Simulation summary

crystal & system & functional & 3D migration barrier [eV] & max. ETS over solute jumps [eV] & diffusion activation energy [eV] & monovacancy formation energy [eV] & solute–vacancy binding energy Eb (Eb > 0 for attraction) [eV] & measured \\
\hline
fcc copper & migration of the Au_Cu–V_Cu pair & r²SCAN & 0.80 & 0.80 & 1.80 & 1.18 & 0.18 & Cu (fcc, Fm-3m): activation energy of diffusion 2.2 eV (for Au) \\